Compound, Space group, System, Method, Remark, Result
TlZnCl3, Cc, "neutral Zn-on-Tl antisite, 30-atom cell, from the pure elements", HSE06, doubtful: it relaxed to a cell whose proportions differ from the given one's by over 8%, E_form 1.86 eV
tetragonal ordered TiIn0.5Ga0.5, "P4/mmm, tetragonal", "(110) surface, 8.1 Å thin film", r2SCAN+D3(BJ), -, D(E) averaged from about 0.2 eV below to about 0.2 eV above E_F 0.990 states/eV per atom
tetragonal HfTiMoCu, "P4mm, tetragonal", -, optB88-vdW, -, D(E) averaged from about 0.4 eV below to about 0.4 eV above E_F 0.905 states/eV per atom
InGa4As2Sb3, R3m, "(11-20) surface, 4.3 Å film", LDA, -, electron affinity 3.97 eV
orthorhombic CsLi2Sb, "Pmmn, orthorhombic", "(100) surface, 4.8 Å thin film", HSE06, -, electron affinity 1.58 eV
tetragonal YBiO2I2, "P4mm, tetragonal", "ultrathin sheet, 3L", r2SCAN+rVV10, doubtful, electron affinity 4.90 eV
T′-La2CuO4, I4/mmm, -, HSE06, -, computed E_gap 0.00 eV
Y2Pd4ZnSi3, P-4m2, "Au substituting for Zn, 1 in 4", PET-OMAD-S (machine-learned potential), -, energy of substitution 0.57 eV
cubic SrAuP, "P213, cubic", -, HLE16, -, computed E_gap 1.15 eV
monoclinic Hf4Mn2FeCo5, "C2/m, monoclinic", -, MACE-MPA-0 (machine-learned potential), -, Hill shear modulus 66.22 GPa; VRH-averaged elastic modulus E 175.5 GPa; ω_max(Γ) of the simulation cell 309.1 1/cm; formation energy referenced to the R-3m phases of Hf2MnCo3 and Hf2MnFe3 2.326 meV/atom; isotropic Poisson ratio (VRH) 0.325; longitudinal acoustic velocity (polycrystalline average) 4.676 km/s
Bi2Sb2S3Te3, -, "neutral bismuth monovacancy in a sheet, 20-atom supercell", r2SCAN, "doubtful: the moment doesn't fit the electron count, so bands are partly filled on this k-mesh", M_tot per cell 0.555 Bohr magnetons; maximum local spin moment 0.059 Bohr magnetons
monoclinic Sr2InNbO6, "P21/c, monoclinic", "(010) surface, 8.6 Å thin film", HSE06, -, computed E_g (direct) 3.965 eV